{"compound": "Ag2Al2S3Te", "space_group": "C2", "method": "PET-MAD-S 1.6 (machine-learned potential)", "bulk modulus B0 [GPa]": 56}
{"compound": "Ruddlesden-Popper O4Sr2Ti", "method": "SevenNet-0 (machine-learned potential)", "bulk modulus B0 [GPa]": 123}
{"compound": "Ta3Zn", "space_group": "Pm-3n", "method": "PET-MAD-S 1.6 (machine-learned potential)", "bulk modulus B0 [GPa]": 159}
{"compound": "Ge6PbSi5", "space_group": "C222", "method": "PET-OMat-S (machine-learned potential)", "bulk modulus B0 [GPa]": 62}
{"compound": "BiInS2", "space_group": "R-3m", "method": "WC", "bulk modulus B0 [GPa]": 63}
{"compound": "C5P4", "space_group": "R3c", "method": "PET-MAD-S 1.6+D3(BJ) (machine-learned potential)", "bulk modulus B0 [GPa]": 4}
{"compound": "Fe8MnNi", "space_group": "P3m1", "method": "PET-OMat-S (machine-learned potential)", "bulk modulus B0 [GPa]": 168}
{"compound": "Po3Sc4Te", "space_group": "Pm-3m", "method": "optB88-vdW", "bulk modulus B0 [GPa]": 57}
{"compound": "Mn3Fe6Ni4Pd2", "space_group": "P-1", "method": "PET-OMat-S (machine-learned potential)", "bulk modulus B0 [GPa]": 105}
{"compound": "OSe2", "space_group": "C2", "method": "HSE06+D3", "remark": "doubtful: it relaxed to a cell whose proportions differ from the given one's by over 8%", "bulk modulus B0 [GPa]": 16}
{"compound": "La2O6SrTi", "space_group": "R-3", "method": "HSE06", "bulk modulus B0 [GPa]": 109}
{"compound": "CoGa6La", "space_group": "P4/mmm", "method": "PET-OMat-S (machine-learned potential)", "bulk modulus B0 [GPa]": 78}
{"compound": "C4HfSiTa2", "space_group": "P3m1", "system": "constrained to the Ta2TiSiC4 lattice", "method": "r2SCAN", "bulk modulus B0 [GPa]": 236}
{"compound": "CrCs3O8", "space_group": "I-42m", "method": "SevenNet-0+D3(BJ) (machine-learned potential)", "bulk modulus B0 [GPa]": 26}
{"compound": "Ga3Ge2NbO14Sr3", "space_group": "P321", "method": "MACE-MPA-0 (machine-learned potential)", "bulk modulus B0 [GPa]": 86}
{"compound": "Fe4Cu3Pt2", "space_group": "Imm2", "method": "EAM (force field)", "remark": "doubtful: it relaxed to a cell whose proportions differ from the given one's by over 8%", "bulk modulus B0 [GPa]": 152}
{"compound": "Nb3PtTa2", "space_group": "Cmmm", "method": "MACE-MPA-0 (machine-learned potential)", "bulk modulus B0 [GPa]": 205}
{"compound": "RbIrS2", "space_group": "P-3m1", "method": "PBEsol", "bulk modulus B0 [GPa]": 78}
{"compound": "MoMnFeGa", "space_group": "F-43m", "method": "PET-OMat-S (machine-learned potential)", "bulk modulus B0 [GPa]": 231}
{"compound": "Co2Mn3Ni7", "space_group": "Pmmm", "method": "PET-OMat-S (machine-learned potential)", "bulk modulus B0 [GPa]": 166}
{"compound": "TiNiPtAl", "space_group": "F-43m", "method": "PBEsol", "bulk modulus B0 [GPa]": 193}
{"compound": "AlCo2Pd2Ti2Zn", "space_group": "P-4m2", "method": "SevenNet-0 (machine-learned potential)", "bulk modulus B0 [GPa]": 157}
{"compound": "GaNb2", "space_group": "I4/mmm", "method": "PET-MAD-S 1.6 (machine-learned potential)", "bulk modulus B0 [GPa]": 146}
{"compound": "Sc5RuPd4", "space_group": "P4/mmm", "method": "SevenNet-l3i5 (machine-learned potential)", "bulk modulus B0 [GPa]": 125}
{"compound": "Al5Co2Pt", "space_group": "I4/mmm", "method": "r2SCAN", "bulk modulus B0 [GPa]": 163}
{"compound": "InAlO3", "space_group": "R3c", "system": "on the lattice of BiAlO3", "method": "r2SCAN", "bulk modulus B0 [GPa]": 127}
{"compound": "SnS2", "space_group": "R-3m", "method": "r²SCAN+D3(BJ)", "bulk modulus B0 [GPa]": 36, "experiment": "SnS2 (P-3m1): bulk modulus 27.9 GPa"}
{"compound": "S3Y2", "space_group": "P-3m1", "method": "LDA+SOC", "bulk modulus B0 [GPa]": 77}
{"compound": "C2Gd", "space_group": "C2/m", "method": "r2SCAN", "bulk modulus B0 [GPa]": 113}
{"compound": "Cr3Mn2RuTa2", "space_group": "Pmmm", "method": "PBEsol", "remark": "doubtful", "bulk modulus B0 [GPa]": 201}
{"compound": "CdCoLa2Mg", "space_group": "P4/mmm", "method": "MACE-MPA-0 (machine-learned potential)", "bulk modulus B0 [GPa]": 39}
{"compound": "AsB4P3", "space_group": "I-42m", "method": "PBEsol", "bulk modulus B0 [GPa]": 162}